[PBE+U] MnNi2V3O9 (space group Cmc21): unit cell dimension a = 9.682 Å, lattice constant b = 5.926 Å, c-axis lattice parameter = 11.06 Å
[rev-vdW-DF2] Ge2SbGaTe5 (space group P3m1), +2.4% biaxial strain in the (0001) plane: unit cell dimension a = 4.296 Å, c-axis lattice parameter = 16.28 Å, density ρ = 6.221 g/cm^3, average nearest-neighbor distance = 2.953 Å, shortest bond length from Sb to its first coordination sphere = 3.021 Å, maximum first-shell Sb–neighbour separation r_max = 3.210 Å
[DFT-PBE] zinc-blende gallium(III) antimonide (space group #216), -3% equibiaxial strain in (111): unit cell dimension a = 6.120 Å, density ρ = 5.555 g/cm^3, average nearest-neighbor distance = 2.640 Å, shortest bond length from Ga to its first coordination sphere = 2.640 Å, maximum first-shell Ga–neighbour separation r_max = 2.683 Å, strain along the (111) plane normal = 1.397 %; vs expt.: unstrained GaSb (cubic, F-43m): density = 5.613 g/cm³ (298 K); unstrained GaSb (zincblende, F-43m): a = 6.1 Å (298 K)
[DFT-PBE] NbTaLi2O6 (space group #146), -1.5% equibiaxial strain in (0001): unit cell dimension a = 5.109 Å, c-axis lattice parameter = 14.08 Å, density ρ = 6.005 g/cm^3, average nearest-neighbor distance = 1.928 Å, shortest bond length from Nb to its first coordination sphere = 1.899 Å, maximum first-shell Nb–neighbour separation r_max = 2.118 Å
[DFT-PBEsol] InScN2 (space group #12), +2% equibiaxial strain in (001): unit cell dimension a = 17.06 Å, lattice constant b = 3.295 Å, c-axis lattice parameter = 5.535 Å, density ρ = 6.388 g/cm^3, average nearest-neighbor distance = 2.254 Å, shortest bond length from In to its first coordination sphere = 2.257 Å
[DFT-PBE] GaIn2ScN4 (space group #156), pressure: 2.5 GPa: unit cell dimension a = 3.456 Å, c-axis lattice parameter = 11.13 Å, density ρ = 5.774 g/cm^3, average nearest-neighbor distance = 2.064 Å, shortest bond length from Ga to its first coordination sphere = 1.945 Å, maximum first-shell Ga–neighbour separation r_max = 2.071 Å
[DFT-r2SCAN] PbK2PBr (space group #65): unit cell dimension a = 6.567 Å, lattice constant b = 10.11 Å, c-axis lattice parameter = 5.359 Å, density ρ = 3.698 g/cm^3, average nearest-neighbor distance = 2.986 Å
[DFT-PBEsol] Al5BN6 (space group #146): unit cell dimension a = 5.244 Å, c-axis lattice parameter = 14.52 Å, density ρ = 3.310 g/cm^3, average nearest-neighbor distance = 1.760 Å, shortest bond length from Al to its first coordination sphere = 1.828 Å, maximum first-shell Al–neighbour separation r_max = 1.941 Å